compound  symmetry  case  functional  remark  net Bader charge of copper [e]  minimum Cu-N distance [Å]  Cu height above the topmost host atom [Å]
hexagonal TaN  P-6m2, no. 187  cleavage fracture on a (10-10) plane decorated with Cu_Ta substitutional defects, WC-type structure, 2.95 Cu per nm² or 1 per 4 primitive cells of the plane, charge-neutral cell, cleaved between atomic planes 1.70 Å apart into N- and Ta-terminated sides, with Cu on the relaxed Ta-terminated side  r2SCAN meta-GGA  r2SCAN probably overstates the clean faces' magnetism  0.26  2.284  -0.77